TiAl3 (100) (I4/mmm), D022, 1×1 relaxed slab of 15.3 Å, cleavage between layers separated by 1.91 Å, both surfaces terminated by Ti and Al, Al site lying 1.91 Å under the outermost atom by r2SCAN (remark: r2SCAN probably overstates the clean faces' magnetism) -> vertical shift from the bulk lattice site (positive towards the vacuum) 0.03 Å, lateral atomic relaxation from the bulk-truncated position 0.00 Å, q_Bader -0.25 e, minimum Al-Al distance 2.704 Å
WSi2, step edge parallel to [001] between (110) terraces, C11b-type, bulk-terminated one-layer-high step, vicinal (320), terrace width 11.3 Å, mean over 6-fold-coordinated Si (cutoff 3.13 Å) by PBEsol -> displacement Δz from the ideal bulk site along the outward normal of the vicinal surface 0.02 Å, average bond length change relative to bulk -0.1 %
Co (P6_3/mmc), step running along [-12-10] that results from misorientation towards (0001) on the (10-11) surface, 8-fold coordinated Co atom (cutoff 2.92 Å) on the unreconstructed (10-12) vicinal surface, monolayer-high steps, 5.5 Å wide terraces with closely spaced top two planes, PBEsol minimum-energy edge termination with 7-fold coordinated Co as its least coordinated atom by PBEsol -> displacement Δz from the ideal bulk site along the outward normal of the vicinal surface -0.04 Å, average bond length change relative to bulk -1.1 %, mean energy of the filled d states (E_F set to zero) -2.08 eV, site-resolved magnetic moment 1.80 μB
CoSi2, non-close-packed step running along [11-2] on the (111) surface, CaF2 structure type, unreconstructed, terraces ending in a complete Si-Co-Si trilayer, single-layer step, from (597) vicinal surface (13.2 Å terraces), first metastable edge termination in PBEsol above the ground state, at intermediate chemical potentials, least-coordinated Si is 5-fold, stoichiometric, the 6-fold coordinated Co (r ≤ 2.76 Å) by PBEsol -> displacement Δz from the ideal bulk site along the outward normal of the vicinal surface -0.02 Å, average bond length change relative to bulk -0.4 %, mean energy of the filled d states (E_F set to zero) -1.96 eV